DFT results

r2SCAN meta-GGA gives the (10-11)[1-210] symmetric tilt grain boundary in hcp Ru a shortest Ru-Ru distance of 2.53 Å.